[DD-r²SCAN] wurtzite AlN in P6₃mc, defect pair of the nitrogen vacancy and calcium substituting for aluminum, total spin moment of 1 μB in the +1 charge state and 0 μB in the 0 charge state (remark: such values missed their lab check): reorganization energy in charge state +1, from the optimized geometry of charge state 0 = 1.23 eV, Huang–Rhys factor in charge state +1, starting from the geometry of charge state 0 = 39, accepting-mode phonon energy ħΩ for charge state +1, along the +1/0 configuration coordinate = 27 meV, reorganization energy in charge state 0, from the optimized geometry of charge state +1 = 1.36 eV, Huang–Rhys factor in charge state 0, starting from the geometry of charge state +1 = 35, accepting-mode phonon energy ħΩ for charge state 0, along the +1/0 configuration coordinate = 35 meV
[r²SCAN] HfSiO₄ in I4₁/amd, iron substituting for hafnium, total spin moment of 6 μB in the 0 charge state and 5 μB in the -1 charge state (remark: the spin is unsure; from an extrapolated curve; such values missed their lab check): reorganization energy in charge state 0, from the optimized geometry of charge state -1 = 0.34 eV, Huang–Rhys factor in charge state 0, starting from the geometry of charge state -1 = 4.4
[DD-r²SCAN] quartz (SiO₂) in P3₂21, defect pair of carbon substituting for oxygen and arsenic substituting for silicon, net spin moment: 0 μB for charge -1, 1 μB for charge -2, metastable defect configuration for charge -1 (remark: it has rearranged away from the named sites; one charge is never the lowest (negative U); the pair isn't bound at some charges; such values missed their lab check): reorganization energy in charge state -1, from the optimized geometry of charge state -2 = 2.61 eV, Huang–Rhys factor in charge state -1, starting from the geometry of charge state -2 = 87, accepting-mode phonon energy ħΩ for charge state -1, along the -1/-2 configuration coordinate = 27 meV, accepting-mode phonon energy ħΩ for charge state -2, along the -1/-2 configuration coordinate = 31 meV, photoluminescence linewidth at 0 K for recombination of a valence-band hole with the defect in charge state -2 = 0.66 eV
[DD-r²SCAN] wurtzite GaN, defect pair of beryllium substituting for gallium and boron substituting for gallium, total spin moment of 1 μB in the 0 charge state and 0 μB in the -1 charge state (remark: the pair isn't bound at some charges; from an extrapolated curve; such values missed their lab check): reorganization energy in charge state 0, from the optimized geometry of charge state -1 = 1.23 eV, Huang–Rhys factor in charge state 0, starting from the geometry of charge state -1 = 28
[DD-r²SCAN] beta-Si₃N₄ in P6₃/m, defect pair of the nitrogen vacancy and titanium substituting for silicon, N site surrounded by 3 Si atoms averaging 1.73 Å away, m_tot(q = +3) = 0 μB, m_tot(q = +2) = 1 μB, q = +3 not in its ground-state configuration (remark: one charge is never the lowest (negative U); such values missed their lab check): reorganization energy in charge state +3, from the optimized geometry of charge state +2 = 1.41 eV, Huang–Rhys factor in charge state +3, starting from the geometry of charge state +2 = 41, accepting-mode phonon energy ħΩ for charge state +3, along the +3/+2 configuration coordinate = 31 meV, reorganization energy in charge state +2, from the optimized geometry of charge state +3 = 0.99 eV, Huang–Rhys factor in charge state +2, starting from the geometry of charge state +3 = 23, accepting-mode phonon energy ħΩ for charge state +2, along the +3/+2 configuration coordinate = 37 meV
[HSE] InGaZnO₄ in P2/m, defect pair of tungsten substituting for indium and fluorine substituting for oxygen, cation-ordered cell, In site with 6 O neighbours (mean In–O 2.19 Å), O site with 1 Ga + 3 In neighbours (mean 2.15 Å), total moment 1 μB at q = +3 and 2 μB at q = +2 (remark: the pair isn't bound at some charges; from an extrapolated curve; such values missed their lab check): reorganization energy in charge state +2, from the optimized geometry of charge state +3 = 1.01 eV, Huang–Rhys factor in charge state +2, starting from the geometry of charge state +3 = 37
[DD-r²SCAN] bixbyite Y₂O₃, antimony substituting for yttrium, Y site in a shell of 6 O, mean radius 2.28 Å, charge states -3 and -4 with net moments of 1 μB and 0 μB respectively (remark: it has rearranged away from the named sites; one charge is never the lowest (negative U); the same atoms are lower as another defect; such values missed their lab check): reorganization energy in charge state -3, from the optimized geometry of charge state -4 = 1.03 eV, Huang–Rhys factor in charge state -3, starting from the geometry of charge state -4 = 33, accepting-mode phonon energy ħΩ for charge state -3, along the -3/-4 configuration coordinate = 25 meV, reorganization energy in charge state -4, from the optimized geometry of charge state -3 = 1.09 eV, Huang–Rhys factor in charge state -4, starting from the geometry of charge state -3 = 32, accepting-mode phonon energy ħΩ for charge state -4, along the -3/-4 configuration coordinate = 28 meV
[DD-r²SCAN] monoclinic HfO₂ in P2₁/c, defect pair of tin substituting for hafnium and carbon substituting for oxygen, O site surrounded by 3 Hf atoms averaging 2.08 Å away, m_tot(q = +2) = 0 μB, m_tot(q = +1) = 1 μB, q = +2 not in its ground-state configuration (remark: a lower electronic state was found; one charge is never the lowest (negative U); such values missed their lab check): reorganization energy in charge state +2, from the optimized geometry of charge state +1 = 1.32 eV, Huang–Rhys factor in charge state +2, starting from the geometry of charge state +1 = 35, accepting-mode phonon energy ħΩ for charge state +2, along the +2/+1 configuration coordinate = 33 meV, reorganization energy in charge state +1, from the optimized geometry of charge state +2 = 1.38 eV, Huang–Rhys factor in charge state +1, starting from the geometry of charge state +2 = 37, accepting-mode phonon energy ħΩ for charge state +1, along the +2/+1 configuration coordinate = 32 meV
[DD-r²SCAN] 4H-SiC in P63mc, Ti on Si's site next to a vacancy of Si, on the hexagonal site of Si and the quasi-cubic site of Si, net spin 3 μB at charge -1 and 2 μB at charge -2 (remark: the same atoms are lower as another defect; the spin is unsure; such values missed their lab check): reorganization energy in charge state -1, from the optimized geometry of charge state -2 = 0.37 eV, Huang–Rhys factor in charge state -1, starting from the geometry of charge state -2 = 6.5, accepting-mode phonon energy ħΩ for charge state -1, along the -1/-2 configuration coordinate = 49 meV, reorganization energy in charge state -2, from the optimized geometry of charge state -1 = 0.32 eV, Huang–Rhys factor in charge state -2, starting from the geometry of charge state -1 = 5.6, accepting-mode phonon energy ħΩ for charge state -2, along the -1/-2 configuration coordinate = 47 meV
[HSE] In4AsP3 in P-43m, interstitial Al, an ordered alloy (remark: a lower state may be missing; unreliable, as a larger cell changes the relaxation energy greatly; this method missed its lab check on levels): E_rel (h⁺ capture at q = +2) = 0.16 eV
[r²SCAN] zinc-blende BN, hydrogen interstitial, net spin moment: 1 μB for charge 0, 0 μB for charge -1, metastable defect configuration for charge 0 (remark: such values missed their lab check): reorganization energy in charge state 0, from the optimized geometry of charge state -1 = 1.65 eV, Huang–Rhys factor in charge state 0, starting from the geometry of charge state -1 = 15, accepting-mode phonon energy ħΩ for charge state 0, along the 0/-1 configuration coordinate = 106 meV, reorganization energy in charge state -1, from the optimized geometry of charge state 0 = 1.06 eV, Huang–Rhys factor in charge state -1, starting from the geometry of charge state 0 = 10, accepting-mode phonon energy ħΩ for charge state -1, along the 0/-1 configuration coordinate = 98 meV
[HISS] MgO in Fm3̄m, rhenium substituting for magnesium, total spin moment of 1 μB in the +4 charge state and 2 μB in the +3 charge state (remark: an unsure charge correction; such values missed their lab check): reorganization energy in charge state +4, from the optimized geometry of charge state +3 = 1.20 eV, Huang–Rhys factor in charge state +4, starting from the geometry of charge state +3 = 15, accepting-mode phonon energy ħΩ for charge state +4, along the +4/+3 configuration coordinate = 79 meV, reorganization energy in charge state +3, from the optimized geometry of charge state +4 = 1.24 eV, Huang–Rhys factor in charge state +3, starting from the geometry of charge state +4 = 16, accepting-mode phonon energy ħΩ for charge state +3, along the +4/+3 configuration coordinate = 76 meV
[DD-r²SCAN] alpha-quartz GeO₂, oxygen vacancy, total spin moment of 0 μB in the +2 charge state and 1 μB in the +1 charge state (remark: one charge is never the lowest (negative U); an unsure charge correction; from an extrapolated curve; such values missed their lab check): reorganization energy in charge state +1, from the optimized geometry of charge state +2 = 4.55 eV
[HSE] cubic BAs in F-43m, interstitial H, net spin 1 μB at charge 0 and 0 μB at charge -1, in a metastable form at charge -1 (remark: such values missed their lab check): reorganization energy in charge state 0, from the optimized geometry of charge state -1 = 0.19 eV, Huang–Rhys factor in charge state 0, starting from the geometry of charge state -1 = 8.5, accepting-mode phonon energy ħΩ for charge state 0, along the 0/-1 configuration coordinate = 22 meV, reorganization energy in charge state -1, from the optimized geometry of charge state 0 = 0.14 eV, Huang–Rhys factor in charge state -1, starting from the geometry of charge state 0 = 7.6, accepting-mode phonon energy ħΩ for charge state -1, along the 0/-1 configuration coordinate = 19 meV
[r²SCAN] C in Fd3̄m, nitrogen substitutional, total spin moment of 0 μB in the +1 charge state and 1 μB in the 0 charge state (remark: such values missed their lab check): reorganization energy in charge state +1, from the optimized geometry of charge state 0 = 1.22 eV, Huang–Rhys factor in charge state +1, starting from the geometry of charge state 0 = 13, accepting-mode phonon energy ħΩ for charge state +1, along the +1/0 configuration coordinate = 96 meV, reorganization energy in charge state 0, from the optimized geometry of charge state +1 = 1.11 eV, Huang–Rhys factor in charge state 0, starting from the geometry of charge state +1 = 13, accepting-mode phonon energy ħΩ for charge state 0, along the +1/0 configuration coordinate = 87 meV
[DD-r²SCAN] baddeleyite (ZrO₂), beryllium substituting for zirconium, net spin moment: 0 μB for charge 0, 1 μB for charge -1, metastable defect configuration for charge 0 (remark: it has rearranged away from the named sites; the same atoms are lower as another defect; a lower electronic state was found; one charge is never the lowest (negative U); from an extrapolated curve; such values missed their lab check): reorganization energy in charge state -1, from the optimized geometry of charge state 0 = 4.41 eV, Huang–Rhys factor in charge state -1, starting from the geometry of charge state 0 = 120